formula & symmetry & functional & remark & result \\
\hline
RuNb$_{4}$S$_{8}$ & P6$_{3}$/mmc & r2SCAN meta-GGA & - & wavelength of the reflectance dip 650 nm; reflectivity at the dip 32 % \\
CuAuZn$_{4}$ & C2/m & r2SCAN meta-GGA & - & ΔH$_{f}$ -0.08 eV per atom \\
LaY$_{2}$MgN & P4/mmm & r2SCAN meta-GGA & metallic, and in good metals electrons carry most of the heat & Pugh ratio (K/G) 1.51; longitudinal sound velocity v$_{L}$ 5.20 km s⁻¹; speed of sound (transverse waves) 3.08 km s⁻¹; mean sound velocity v$_{m}$ 3.41 km s⁻¹; Debye temperature T$_{D}$ 348 K; lower limit of lattice thermal conductivity 0.74 W m-1 K-1 \\
La$_{4}$RuSe$_{2}$S & P2/m & r²SCAN+rVV10 & - & number of electrons in occupied 4p states per Se atom 4.5; occupied Se 4p band center relative to the Fermi level -4.01 eV; number of electrons in occupied 3p states per S atom 4.6; occupied S 3p band center relative to the Fermi level -4.52 eV \\
BaSrCu$_{2}$Ge$_{2}$ & P-3m1 & r2SCAN meta-GGA & - & number of electrons in occupied 4p states per Ge atom 3.8; occupied Ge 4p band center relative to the Fermi level -1.69 eV \\
Ca$_{2}$Au$_{4}$Al$_{3}$Ge & P-4m2 & r2SCAN meta-GGA & - & ρλ figure of merit along the worst transport axis 57.7 ×10⁻¹⁶ Ω m² \\
GaCrF$_{6}$ & R-3 & r²SCAN+U & - & m$_{e}$* (∥ ab) 2.8 m_0; effective electron mass in the c direction 1.8 m_0 \\
Ta6NbRu & I4/mmm & r2SCAN meta-GGA & - & ρλ figure of merit along the worst transport axis 13.5 ×10⁻¹⁶ Ω m² \\